Computed values

crystal, space group, system, theory, remark, result, experiment
monoclinic TaZrSe4, "C2/c, monoclinic", -, r2SCAN, -, D(E) averaged from about 0.4 eV below to about 0.4 eV above E_F 0.386 states/eV per atom, -
monoclinic GaAlSb2, "Cm, monoclinic", "(010) face, 8.4 Å thin film", PBE, -, work function Φ 4.49 eV, -
trigonal CdZnO2, "P3m1, trigonal", "neutral Zn_Cd center, 36 atoms per supercell", PBEsol, -, calculated HOMO-LUMO energy gap ΔE_HL 0.000 eV; calculated maximum gap around the Fermi energy 0.357 eV, -
tetragonal sodium tetrathiostannate (Na4SnS4), "P-421c, tetragonal", "(001) face, 10.5 Å thin film", PBE, -, calculated E_g 2.06 eV, "bulk Na4SnS4 (tetragonal, second modification): band gap 3.25 eV"
orthorhombic Hf2Ti2NbN5, "Imm2, orthorhombic", "(010) face, 8.8 Å thin film", PBE, doubtful, D(E) averaged from about 0.2 eV below to about 0.2 eV above E_F 0.366 states/eV per atom, -
orthorhombic FeNiB2, "Pmn21, orthorhombic", -, LDA, doubtful: it includes the strain energy of another functional's geometry, formation energy per atom -0.45 eV/atom, -
triclinic Mg3ZnSi4N8, "P1, triclinic", -, PBE, -, cell volume per atom 10.8 A^3/atom, -
cubic BaSrZrTiO6, "F-43m, cubic", -, r2SCAN, -, effective mass of electrons 0.65 m₀, -
rhombohedral indium oxide, -, -, LDA, -, calculated min. direct gap 0.949 eV, "In2O3 (cubic, Ia-3): band gap 2.8 eV (direct)"
C40 tantalum disilicide, "P6422, hexagonal", "(0001) face, 13.1 Å thin film", PBEsol, -, E_surf 2.61 J m⁻², -
hexagonal HfNbC2, "P-6m2, hexagonal", -, PET-MAD-S 1.6 (machine-learned potential), without LO-TO splitting, top zone-centre optical mode 680 cm⁻¹, -
CuO, P42/mmc, "neutral Li interstitial, 32-atom cell, Cu-rich", PBEsol, -, formation enthalpy -0.61 eV, -
monoclinic MgAl5, "C2/m, monoclinic", "(010) face, 5.8 Å thin film", PBEsol, -, work function Φ 4.08 eV, -
monoclinic Co3NiSi2, "P21/m, monoclinic", -, r2SCAN+rVV10, doubtful: it includes the strain energy of another functional's geometry, formation energy per atom -0.37 eV/atom, -
trigonal FeCo4Ni3, "P3m1, trigonal", "Ga_Co center (next to 6 Co, 3 Fe and 3 Ni), 25% Ga doping", PBEsol, -, lattice parameter along the a axis 2.513 Å; length of lattice vector c 15.90 Å; mean distance between the dopant and its 12 nearest neighbours 2.512 Å; relative variation of the volume per atom 4.017 %, -
monoclinic Mo2Se3Te, "Cm, monoclinic", "atomically thin sheet, 1 layer thick", PBE+D3(BJ), doubtful, electron affinity χ 3.55 eV, -